Simulation summary

Crystal; Space group; Theory; Volume [Å³/atom]
NbWSi4; P4/mmm, #123; optB86b-vdW; 14.1